With r2SCAN+rVV10//rev-vdW-DF2, we obtain for the overall reaction 5 Ti(C6H6)2(g) + 3 SiCl4(g) + 6 H2(g) ⟶ Ti5Si3(s) + 10 C6H6(g) + 12 HCl(g) (remark: this method missed its lab check, putting depositions too far uphill) a reaction energy (electronic) of 3.90 eV, a reaction free energy at 200 °C with each gas at 1 bar of -1.68 eV, a reaction free energy at 300 °C with each gas at 1 bar of -2.87 eV and a reaction free energy at 400 °C with each gas at 1 bar of -4.04 eV.